{"formula": "scheelite-structured CaWO4(001)/Zr(0001) interface", "xc": "r²SCAN+rVV10", "spacing [Å]": 1.37}